Q: What does PBE0 give for the Cl$_{O}$–Vac$_{O}$ complex in corundum (Al$_{2}$O$_{3}$) (remark: the host may rearrange around Cl_O–v_O(-1); the host may rearrange around Cl_O(-1))?
A: The binding energy (positive if they attract) (Cl_O(-1) + v_O(0) → Cl_O–v_O(-1)) is 2.16 eV.

Q: What does PBE0 give for the Na$_{Zn}$–S$_{O}$ complex in zincite (ZnO) (remark: a level of Na_Zn may be missing; the host may rearrange around S_O(+2))?
A: The binding energy (positive if they attract) (Na_Zn(-1) + S_O(+2) → Na_Zn–S_O(+1)) is 1.53 eV.